| formula | symmetry | functional | remark | result |
|---|---|---|---|---|
| Li3AgCu2P2S8 | C2 | PBEsol+D3(BJ) | doubtful: it includes the strain energy of another functional's geometry | energy of mixing from Ag2CuPS4 and Li2CuPS4 in the Aem2 structure -2.121 meV/atom |
| CoAg2Cu | R3m | EAM (force field) | - | shear modulus (Hill average) 40.35 GPa; Young's modulus (Hill average) 109.4 GPa; elastic constant C11 193.0 GPa; elastic constant C12 96.92 GPa; elastic constant C13 86.54 GPa; elastic constant C33 207.9 GPa |